Ti8CoZn3 (space group P4/mmm), +4.5% shear strain between [110] and [001]
functional: PBEsol
average DOS within approximately ±0.4 eV of the Fermi level: 0.907 states/eV per atom
spin polarisation in the vicinity of the Fermi level: -0.46 %
maximum site-projected spin moment: 0.335 μ_B
energy relative to the unstrained structure: 9.596 meV per atom
shearing stress: 4.595 GPa